Computed values

formula  symmetry  functional  ΔEf [eV/atom]
Sn3Mg4GeSb8  P1  DFT (r2SCAN)  -0.2
WZnRa2O6  Fm-3m  DFT-PBEsol  -2.5